Computed values

rhombohedral indium gallium zinc oxide (R3m, no. 160), Sb_{Zn} center, single-mode RTA at T = 300 K, ordered approximant, net defect charge +1 e, 1×10²⁶ defects/m³, e-ph scattering omitted | r2SCAN + T-matrix and Boltzmann transport (remark: this method missed its lab check on dopants that give free carriers; the defect's scattering is probably a little low; the real, disordered material conducts heat much less well) | mean free path below which phonons carry 50% of the heat: 34 nm